{"formula": "atomic F on the bare surface of amorphous Al2O3", "case": "areal density of adsorbates: 0.90 nm⁻²", "xc": "HSE06-D3//r²SCAN+rVV10", "remark": "not checked against measurements; one small patch, and a learned potential made the glass; a bond of the surface opens", "adsorption energy (negative if bound) [eV]": -2.90, "adsorption energy referenced to half a gas-phase F2 molecule [eV]": -2.13}
{"formula": "H2 adsorbed on Mo(110) precovered with 1.1 C6H6 per nm²", "case": "1.75 nm² cell", "xc": "optB88-vdW//rev-vdW-DF2", "remark": "the same calculation in rev-vdW-DF2 missed its lab check on clean surfaces", "adsorption energy E_ads (negative = bound) [eV]": -0.35}
{"formula": "atom of fluorine adsorbed on the GaN(10-10) slab with a single OH bound to each uppermost Ga and a single H bound to each uppermost N", "case": "areal density of adsorbates: 1.01 nm⁻²", "xc": "rev-vdW-DF2//r²SCAN+rVV10", "remark": "not checked against measurements; a bond of the surface opens", "adsorption energy (negative if bound) [eV]": -2.05, "adsorption energy referenced to half a gas-phase F2 molecule [eV]": -0.87}
{"formula": "thiophene adsorbed on a free monolayer of MoS2", "case": "molecularly adsorbed at 0.72 per nm²", "xc": "HSE06-D3//r²SCAN+rVV10", "remark": "not checked against measurements", "adsorption energy (negative if bound) [eV]": -0.66}